r²SCAN run on Sc2RuGa3 (space group R-3m) finished: spectral width of the indefinite-permittivity range = 0.00 eV, mean imaginary dielectric constant ε₂ due to interband transitions at wavelengths of 800 to 2500 nm = 30
r²SCAN run on monoclinic GaMgSr4 (space group C2/c) finished: mean Bader charge on strontium atoms = 1.06 e, mean Bader charge on magnesium atoms = -2.08 e, mean Bader charge on gallium atoms = -2.17 e
r2SCAN+rVV10 run on triclinic NpPbAg2Cl8 (space group P-1) finished: nearest-neighbour Ag–Cl distance = 2.49 angstrom, nearest-neighbour Np–Cl distance = 2.58 angstrom, nearest-neighbour Pb–Cl distance = 2.83 angstrom
r²SCAN run on Ti3Mo (space group Immm) finished: nearest-neighbour Ti–Mo distance = 2.59 angstrom
HSE06 run on tetragonal AuNa6Br8 (space group I4/mmm) finished: calculated energy band gap = 1.45 eV
r²SCAN run on trigonal MgBiF6 (space group P-31c) finished: elastic stiffness constant C11 = 48.8 GPa, elastic stiffness constant C12 = 15.4 GPa, elastic stiffness constant C13 = 28.0 GPa, elastic stiffness constant C33 = 86.1 GPa, elastic stiffness constant C44 = 42.7 GPa, elastic stiffness constant C15 = 5.2 GPa
r²SCAN run on Sr3Zn2 (space group P4/mbm) finished: mean Bader charge on strontium atoms = 0.99 e, mean Bader charge on zinc atoms = -1.49 e
r2SCAN+U+rVV10 run on monoclinic CrHg2F8 (space group C2/m) finished: site-projected magnetic moment of Cr = 1.63 μB